crystal	system	theory	remark	result
bare Cu(110) surface	reaction C4H9S* → C4H9* + S* at a full inhibitor layer of butanethiol (bound by BuSH → C4H9S* + ½ H2; 5.6 per nm²), 1.08 nm² periodic slab model	transition-state theory on r2SCAN+rVV10	this method missed its lab check on layers' densities and losses; a surface atom is also pulled from its site; other bonds change too; the products may lie far above their lowest places; with estimated vibrations	log10 k_r (reverse reaction, k_r in s⁻¹) at 250 °C 6.1
bare Ru(0001) surface	reaction Ru(tmm)(CO)3 → Ru(tmm)(CO)2* + CO* (Ru(tmm)(CO)3 = tricarbonyl(trimethylenemethane)ruthenium) at a full inhibitor layer of diethyl disulfide (bound by Et2S2 → 2 C2H5S*; 2.5 per nm²), less one molecule per cell,, 10 Pa gas pressure, 1.57 nm² cell	transition-state theory on rev-vdW-DF2//r2SCAN+rVV10	not checked against measurements; from a constrained structure, not a true saddle; the inhibitors move aside, over an unknown barrier; with estimated vibrations	log10 k_r (reverse reaction, k_r in s⁻¹) at 250 °C 9.5; log10 γ (γ = reaction probability per collision) at 250 °C 0.0